Calculated properties

protolytic elimination of HCl from WO(OH)3Cl + H2O to form WO(OH)4 in the gas phase; CCSD(T)//ωB97X-D3(BJ) (remark: the same calculation in ωB97M-V missed its lab check on activation energies; the saddle lies below the separated products; its basis overbinds saddles with such heavy atoms, so the barrier is probably too low); activation enthalpy at 298 K relative to the separated reactants on the singlet surface 4.8 kJ mol⁻¹